Calculated properties

AlMn$_2$La$_2$Na$_2$O$_{10}$ in I4/mmm
functional: DFT (r2SCAN)
bulk modulus: 139 GPa

In$_2$Hg$_7$Se$_8$S$_2$ in P$\bar{4}$
functional: r2SCAN+rVV10
bulk modulus: 37 GPa

Nb4Co5Sb5 in I-4
functional: hybrid DFT (HSE06)
calculated band gap: 1.5 eV

Al$_2$GaGe$_2$As$_3$ in R3m
functional: DFT (r2SCAN)
net moment: 0.0 μB per atom

In$_6$Pt$_6$Ni$_4$Zr$_{10}$Sb$_3$Te in P1
functional: DFT (r2SCAN)
density: 9.34 g/cm³
energy above competing phases: 16 meV/atom
cohesive energy: 5.36 eV/atom
states at Fermi level: 0.42 per eV per atom

LiSm2CuO2Se2 in P-4m2
functional: DFT (r2SCAN)
volume: 17 Å³ per atom

MgPt2Al in Fm-3m, (110) surface, slab: large
functional: learned potential, on a structure that it relaxed and DFT didn't
adsorption energy of C by a learned potential, on a structure that it relaxed and DFT didn't: 3.03 eV
adsorption energy of O by a learned potential, on a structure that it relaxed and DFT didn't: -0.17 eV
adsorption energy of CO by a learned potential, on a structure that it relaxed and DFT didn't: -0.81 eV

Th$_4$CaN$_4$ in I4/m
functional: DFT (r2SCAN)
energy of formation: -1.4 eV per atom

TaHfN$_3$(01$\bar{1}$5) in R$\bar{3}$
functional: DFT (r2SCAN)
surface energy: 1.8 J/m²

alpha-osmium tetraphosphide(11$\bar{1}$)
functional: RPBE
adsorption energy of H by RPBE: -0.28 eV

Ba$_3$CuP$_8$F$_{48}$ in Amm2
functional: HSE06+D3
density: 2.96 g/cm³
energy above competing phases: 41 meV/atom

Cd$_8$Ag$_{16}$Ge$_7$SeS$_{32}$ in P1, no spin
functional: r2SCANh
density: 4.75 g/cm³

CsCl-type zirconium cobalt
functional: DFT (r2SCAN)
density: 7.54 g/cm³
cohesive energy: 5.53 eV/atom
states at Fermi level: 0.52 per eV per atom
experiment: density 7.7 g/cm³

GaMg$_2$PN$_4$ in Pmn2$_1$
functional: hybrid DFT (HSE06)
calculated band gap: 4.1 eV

ZnSiSe$_2$ in Pnma
functional: r2SCAN+rVV10
volume: 23 Å³ per atom

GaAlB$_2$O$_6$ in R$\bar{3}$
functional: r2SCANh
energy of formation: -2.7 eV per atom